DFT results

| compound | system | functional | remark | result |
|---|---|---|---|---|
| gas-phase dissociation Mg(NH2)(NHtBu) → Mg(NHtBu) + NH2 | - | ωB97M-V//ωB97X-D3(BJ) | not checked against measurements | bond dissociation energy at 0 K 3.70 eV |
| F at the Σ3 (112) symmetric tilt boundary with a [1-10] tilt axis in fcc iridium | replacing Ir, 2.76 solute atoms per nm² | PBEsol + Landauer transport | the same calculation in r2SCAN missed its lab check on pure metals' clean boundaries; may not be converged | specific resistance added to the clean boundary's 0.133 fΩ m²; specific resistance 0.695 fΩ m²; mean electron reflection probability 58.3 %; Landauer conductance per area 0.8386 ×10¹⁵ S/m² |
| zirconium grain-boundary diffusion along the CSL Σ5 (310)[001] symmetric tilt boundary in face-centred cubic copper | - | PBEsol | the same calculation in r2SCAN missed its lab check | segregation energy from its most stable site in bulk Cu (negative if bound) -1.69 eV |
| (110)-oriented silicon in which every top surface atom carries one H atom | etch step (*Si)(*SiH)2SiH + H2O(g) + NH3(g) → (*Si)(*SiH)2Si(OH) + H2(g) + NH3(g) (H2O replacing H, with NH3 as the proton's relay), cell area 1.25 nm² | transition-state theory on r2SCAN+rVV10 | this method missed its lab check on barriers | log10 of the rate constant of crossing the barrier in s⁻¹ (from the adsorbed state, 25 °C) -5.7; log10 of the rate constant of crossing the barrier in s⁻¹ (from the adsorbed state, 250 °C) 0.9; log10 of the rate constant of crossing the barrier in s⁻¹ (from the adsorbed state, 600 °C) 4.3 |